r2SCAN predicts that GaMg3Rh3 (Cmmm) has a heat of formation of -0.57 eV per atom. r2SCAN gives IrRhY (Imma) a heat of formation of -0.83 eV per atom. r2SCAN gives Ga3La3Pd2 (P-62m) a heat of formation of -0.72 eV per atom. r2SCAN predicts that F8Rb2Rh (C2/m) has a heat of formation of -2.02 eV per atom. r2SCAN predicts that Al3MnRh4 (I4/mmm) has a heat of formation of -1.03 eV per atom. r2SCAN gives Ga5Mg2Zn4 (Immm) a heat of formation of 0.03 eV per atom. r2SCAN predicts that La4MgNi (F-43m) has a heat of formation of -0.16 eV per atom. r2SCAN+U predicts that Rb2CeCoO4 (I-4) has a heat of formation of -2.17 eV per atom.